Simulation summary

ordered Ga0.5Al0.5N [P4/mmm], uniaxial ε_[100] = +3%, ε_⊥ = 0
functional: N12
strain energy: 12.20 meV per atom
σ_uniaxial (tensile > 0): 14.92 GPa